{"formula": "PdAuCuSn2", "sg": "P3m1", "xc": "DFT (r2SCAN)", "theoretical density [g cm⁻³]": 10.45, "average distance from each atom to its closest neighbor [angstrom]": 2.634, "unit-cell parameter a [angstrom]": 4.534, "c-axis length [angstrom]": 5.395, "Cu-site bond length averaged over the 11 nearest neighbours [angstrom]": 2.862}